According to r2SCAN, V2Ni9Cu (space group P4/mmm) has an absolute value of eQV_zz/h at the copper nucleus of 2.10 MHz and a highest zero-field quadrupole resonance frequency of the Cu nuclei of 1.05 MHz.
According to r2SCAN, RbKTeF6 (space group P3) has an absolute value of eQV_zz/h at the potassium nucleus of 3.47 MHz, a highest zero-field quadrupole resonance frequency of the K nuclei of 1.74 MHz, an electric field gradient V_zz at Te of -21.9 ×10²¹ V/m² and a η_Q(Te) of 0.00.
According to r2SCAN+rVV10, CsLuHgTe3 (space group Cmcm) has an absolute value of eQV_zz/h at the lutetium nucleus of 875 MHz and a highest zero-field quadrupole resonance frequency of the Lu nuclei of 186 MHz.
According to r2SCAN+U+rVV10, SrMnInCl5 (space group C2/c) has an absolute value of eQV_zz/h at the manganese nucleus of 14.3 MHz, a highest zero-field quadrupole resonance frequency of the Mn nuclei of 3.96 MHz, an electric field gradient V_zz at In of 6.89 ×10²¹ V/m², a η_Q(In) of 0.56, an absolute value of eQV_zz/h at the indium nucleus of 129 MHz and a highest zero-field quadrupole resonance frequency of the In nuclei of 20.9 MHz.
At the r2SCAN level, Ti4BBi2 (space group I4/m) shows an absolute value of eQV_zz/h at the bismuth nucleus of 194 MHz and a highest zero-field quadrupole resonance frequency of the Bi nuclei of 31.6 MHz.
According to r2SCAN, KReF8 (space group P4/nmm) has an absolute value of eQV_zz/h at the rhenium nucleus of 1092 MHz and a highest zero-field quadrupole resonance frequency of the Re nuclei of 327 MHz.
According to r2SCAN, MgGa6Al2 (space group C2/c) has an absolute value of eQV_zz/h at the aluminum nucleus of 7.84 MHz and a highest zero-field quadrupole resonance frequency of the Al nuclei of 2.27 MHz.
At the r2SCAN level, Hf2NiPdCu2Ga2 (space group P-4m2) shows an absolute value of eQV_zz/h at the nickel nucleus of 0.926 MHz, a highest zero-field quadrupole resonance frequency of the Ni nuclei of 0.463 MHz, an electric field gradient V_zz at Pd of -0.25 ×10²¹ V/m², a η_Q(Pd) of 0.00, an absolute value of eQV_zz/h at the palladium nucleus of 3.97 MHz and a highest zero-field quadrupole resonance frequency of the Pd nuclei of 1.19 MHz.